DFT results

Compound & Space group & Theory & net magnetic moment μ [μB/atom] \\
\hline
Sr2ZnN2 & I4/mmm & DFT (r2SCAN) & 0.0 \\
barium perrhenate & #12 & DFT (r2SCAN) & 0.0 \\
Sn$_{5}$Sb$_{4}$Te$_{3}$ & #156 & r²SCAN+rVV10 & 0.0 \\
Sc3SnB & Pm-3m & r²SCAN+rVV10 & 0.0 \\